Calculated properties

tetragonal AlNi6Ti in P4/mmm | r2SCAN | zz component of the Ti electric-field-gradient tensor in its principal axis system 0.50 ×10²¹ V/m² | asymmetry parameter η of the Ti EFG tensor 0.00 | absolute value of eQV_zz/h at the titanium nucleus 3.00 MHz | Ti NQR frequency ν_NQR (highest line) 0.644 MHz | zz component of the Al electric-field-gradient tensor in its principal axis system -0.03 ×10²¹ V/m²
GaCr3VSe8 in R3m | r2SCAN | Ga 4s partial density of states at the Fermi level per eV per Ga atom 0.024 | Ga 4p partial density of states at the Fermi level per eV per Ga atom 0.035 | Cr 3d partial density of states at the Fermi level per eV per Cr atom 0.18 | V 3d partial density of states at the Fermi level per eV per V atom 2.04 | Se 4p partial density of states at the Fermi level per eV per Se atom 0.17
tetragonal Bi4TlF13 in I-4 | r2SCAN | bismuth 6p occupation number per atom 1.0 | DOS-weighted average of E − E_VBM over occupied Bi 6p states -4.29 eV | fluorine 2p occupation number per atom 5.6 | DOS-weighted average of E − E_VBM over occupied F 2p states -3.06 eV
tetragonal ReTlO2F4 in P-42_1m | r2SCAN+rVV10 | DOS effective mass m_d* of the conduction band 16 m₀ | effective conduction band density of states (300 K) 1.5e+21 per cm³ | energy separation between the two lowest conduction bands 0.00 eV | hole effective mass 4.0 m₀ | density of states effective mass of holes 11 m₀ | N_v at 300 K 8.6e+20 per cm³